Calculated properties

Calculations on CH₃OH* dissociation to CH₃O* + H* on I/Mo(110) with 6.2 I atoms/nm² (1.12 nm² cell) with rev-vdW-DF2 yield a length of the breaking O-H bond in the transition state of 1.18 angstrom, a rigid-slab imaginary frequency at the first-order saddle point, given as a positive number of 1037 cm^-1, a net Bader charge of the adsorbate at the transition state of -0.37 e and a ΔE_ZPE‡ for the forward reaction of -0.18 eV.